When the reaction O-H* + Mo(NtBu)2(NMe2)2 → O-Mo(NtBu)2(NMe2)* + HNMe2 (Mo(NtBu)2(NMe2)2 = bis(tert-butylimido)bis(dimethylamido)molybdenum) at a full inhibitor layer of bis(dimethylamino)dimethylsilane (bound by SiMe2(NMe2)2 + H* → SiC4H12N* + C2H7N; 2.1 per nm²) on amorphous SiO2 with 4.1 OH per nm² (1.45 nm² cell) is calculated with ωB97M-V//r²SCAN+rVV10 (remark: not checked against measurements; from a constrained structure, not a true saddle; one patch of a glass that a learned potential made; the slab has a lower form), the transition-state energy (relative to the separated reactants) is -0.18 eV and the activation barrier (from the adsorbed state) is 0.72 eV.